First-principles data

Compound  Space group  Method  Result
monoclinic vanadium(IV) telluride  #12  r²SCAN+rVV10  field gradient Vzz (V) 3.13 ×10²¹ V/m²; field gradient's asymmetry (V) 0.78; quadrupole coupling size (V) 3.94 MHz; highest NQR line (V) 0.789 MHz; field gradient Vzz (Te) -13.3 ×10²¹ V/m²; field gradient's asymmetry (Te) 0.30
monoclinic CaCr(PO₄)₂  #12  r²SCAN+U  field gradient Vzz (Ca) -3.86 ×10²¹ V/m²; field gradient's asymmetry (Ca) 0.74; quadrupole coupling size (Ca) 3.81 MHz; highest NQR line (Ca) 0.768 MHz; field gradient Vzz (Cr) 7.23 ×10²¹ V/m²; field gradient's asymmetry (Cr) 0.49